Computed values

DFT (r2SCAN) gives a Na-on-Ti substitution in cubic O₃SrTi a closest sodium–oxygen distance, charge state +1 of 2.11 Å and an off-center distance of the Na dopant, charge state +1 of 0.24 Å.